Q: What does r²SCAN give for NaFeUN$_3$ (sodium iron uranium nitride) (space group No. 11)?
A: The total magnetic moment per atom is 0.00 Bohr magnetons per atom.

Q: What does r2SCAN shifted to the HSE06 gap give for potassium trivanadate (KV$_3$O$_8$) (space group No. 11)?
A: The principal refractive index at 589 nm (axis inclined 7° to c) is 2.10, the b-axis refractive index at 589 nm is 2.29 and the n(589 nm) nearly ⊥ bc is 2.32.

Q: What does r2SCAN+rVV10 give for Rb$_5$CuO$_2$Te (space group No. 123)?
A: The ab-plane hole mass is 2.8 m_0 and the hole effective mass along the c axis is 26 m_0.

Q: What does HSE06 give for C$_4$H$_6$ClN$_3$Zn (space group No. 14)?
A: The calculated smallest valence-to-conduction band separation at the same k-point is 6.15 eV and the calculated band gap in the presence of spin-orbit coupling is 6.14 eV.

Task: estimate the r²SCAN result for the Co-Ir-Ga compound CoIr$_5$Ga$_4$ (space group No. 123).
Answer: saturation magnetic polarisation J$_s$ 0.23 T and spin polarization P at the Fermi energy -33 %

Q: What does r²SCAN give for the La-Co-Sn compound La$_4$CoSn$_8$ (space group No. 25) (remark: metallic, and in good metals electrons carry most of the heat)?
A: The bulk modulus divided by modulus of rigidity is 1.69, the longitudinal wave velocity is 3.75 km s⁻¹, the transverse sound velocity is 2.16 km s⁻¹, the v$_m$ is 2.40 km s⁻¹, the Θ$_D$ is 234 K and the theoretical minimum κ$_L$ is 0.48 W/m·K.

Q: What does r²SCAN give for the V-Mo compound V$_6$Mo (space group No. 148)?
A: The absorptive part of the interband relative permittivity at 0.5 eV is 89, the absorptive part of the interband relative permittivity at 0.75 eV is 29, the absorptive part of the interband relative permittivity at 1 eV is 17, the absorptive part of the interband relative permittivity at 1.25 eV is 17, the absorptive part of the interband relative permittivity at 1.5 eV is 21 and the absorptive part of the interband relative permittivity at 2 eV is 24.

Q: What does r²SCAN give for orthorhombic manganese phosphide (space group No. 62)?
A: The Mn 3d partial density of states at the Fermi level per eV per Mn atom is 0.74 and the P 3p partial density of states at the Fermi level per eV per P atom is 0.13.

Task: estimate the r²SCAN result for the Mg-Cu-Au compound Mg$_4$CuAu$_5$ (space group No. 123).
Answer: optical absorption per unit volume of a small spherical particle in water between 400 and 700 nm 12 μm²/μm³ and optical absorption per unit volume of a small spherical particle in water between 700 and 1350 nm 1.9 μm²/μm³

Q: What does r²SCAN give for the Nb-Ru-Ir compound Nb$_6$RuIr$_5$ (space group No. 12)?
A: The ħω_p is 6.73 eV, the v$_F$,rms is 5.89 ×10⁵ m/s, the ρ$_{0λ}$ product is 6.77 ×10⁻¹⁶ Ω m², the smallest intraband plasma frequency is 6.57 eV, the Drude plasma energy (maximum over directions) is 6.83 eV and the best-axis ρλ is 6.55 ×10⁻¹⁶ Ω m².

Q: What does HSE06 give for eldfellite-type NaV(SO$_4$)$_2$?
A: The size of the largest magnetic moment inside any vanadium atomic sphere is 1.57 μ_B.

Q: What does r2SCAN+U give for triclinic CoAlF6 (space group #2)?
A: The total magnetic moment per atom is 0.00 Bohr magnetons per atom.

Task: estimate the r²SCAN result for the Ir-Cr-Ga compound Ir$_2$CrGa (space group No. 123).
Answer: real part of the relative permittivity at 633 nm 1.8 and Im(ε) at 633 nm 24

Q: What does r2SCAN+U give for Mn$_3$Fe$_2$W(PO$_4$)$_6$ (space group No. 1)?
A: The volume dependence of the magnetic moment, ∂ln m/∂ln V is 0.09 and the K is 91.5 GPa.

Task: estimate the HSE06 result for iron mononitride (FeN) (space group No. 59).
Answer: calculated E$_{gap}$ 1.78 eV

Task: estimate the r2SCAN+rVV10 result for K3AsS4 (space group Pnma).
Answer: average net Bader charge per K atom 0.83 e, average net Bader charge per As atom 1.20 e and average net Bader charge per S atom -0.92 e

Q: What does r2SCAN+rVV10 give for CsAgPu$_2$S$_4$ (cesium silver plutonium sulfide) (space group No. 63)?
A: The volume per atom is 26.2 Å^3/atom.

Task: estimate the r2SCAN+rVV10 result for Ba$_2$SrI$_6$ (barium strontium iodide) (space group No. 189).
Answer: valence-band separation E$_{v1}$ − E$_{v2}$ 0.00 eV

Task: estimate the r²SCAN result for the Zn-Ga-Al compound Zn$_2$Ga$_6$Al (space group No. 146).
Answer: average QTAIM atomic volume of Zn 16.2 Å³, average QTAIM atomic volume of Ga 19.2 Å³ and average QTAIM atomic volume of Al 12.7 Å³

Task: estimate the r2SCAN shifted to the HSE06 gap result for CuMg$_4$O$_5$ (copper magnesium oxide) (space group No. 12).
Answer: direct absorption onset at α = 1 μm⁻¹ 3.68 eV, calculated absorption onset relative to the band gap 0.05 eV, direct absorption onset at α = 10 μm⁻¹ 3.70 eV, absorption coefficient at 589 nm from direct transitions 0.00 per μm and ideal solar cell efficiency for a 0.5 μm thick absorber with direct absorption only 0.5 %

Task: estimate the HSE06 result for Ag$_2$CdSnTe$_4$ (silver cadmium tin telluride) (space group No. 121).
Answer: calculated smallest valence-to-conduction band separation at the same k-point 0.59 eV, calculated band gap in the presence of spin-orbit coupling 0.35 eV and calculated E$_g$^dir (with SOC) 0.35 eV

Task: estimate the r²SCAN result for Co$_2$Mn$_3$S$_8$ (cobalt manganese sulfide) (space group No. 12).
Answer: energy offset ΔE to the next same-spin valence band 0.00 eV

Q: What does r²SCAN give for ZnGaAl5 (space group P4/mmm)?
A: The zz component of the Zn electric-field-gradient tensor in its principal axis system is -1.83 ×10²¹ V/m², the electric field gradient asymmetry η at the zinc nucleus is 0.00, the Zn NQCC (absolute value) is 5.39 MHz, the highest nuclear quadrupole resonance frequency of zinc is 1.62 MHz, the zz component of the Ga electric-field-gradient tensor in its principal axis system is 0.55 ×10²¹ V/m² and the electric field gradient asymmetry η at the gallium nucleus is 0.00.

Task: estimate the HSE06 with spin–orbit coupling result for CuSi$_2$P$_3$ (space group No. 44).
Answer: effective mass of electrons 0.37 m_0

Task: estimate the r²SCAN result for the Co-Zn compound CoZn$_4$ (space group No. 87).
Answer: ΔE$_f$ -0.03 eV atom⁻¹

Task: estimate the r²SCAN result for the Pd-Au compound Pd$_2$Au$_3$ (space group No. 63).
Answer: density of states at the Fermi level 0.28 per eV per atom

Task: estimate the r2SCAN+rVV10 result for ZnAl$_2$Te$_2$Se$_2$ (space group No. 5).
Answer: zz component of the Se electric-field-gradient tensor in its principal axis system -16.5 ×10²¹ V/m² and electric field gradient asymmetry η at the selenium nucleus 0.25

Task: estimate the r²SCAN result for NbVS$_2$ (niobium vanadium sulfide) (space group No. 62).
Answer: closest V–S contact distance 2.34 angstrom and closest Nb–S contact distance 2.51 angstrom

Q: What does HSE06 give for Tb2Ge2O7 (space group P41212) (remark: 4f levels left out)?
A: The calculated E$_{gap}$ is 5.75 eV.

Q: What does r²SCAN give for Mg2Au3Sn (space group P4/mmm)?
A: The ħω_p is 6.01 eV, the v$_F$,rms is 10.7 ×10⁵ m/s, the ρ$_{0λ}$ product is 15.5 ×10⁻¹⁶ Ω m², the smallest intraband plasma frequency is 5.24 eV, the Drude plasma energy (maximum over directions) is 6.35 eV and the best-axis ρλ is 14.2 ×10⁻¹⁶ Ω m².

Q: What does r²SCAN give for CaZnGe$_2$N$_4$ (space group No. 82)?
A: The compression modulus is 143 GPa.

Q: What does r²SCAN give for SrBi$_2$F$_{11}$ (strontium bismuth fluoride) (space group No. 72)?
A: The color coordinate L* is 25, the CIELAB red-green coordinate a* is -2, the CIE 1976 b* coordinate is -11 and the C*$_{ab}$ is 12.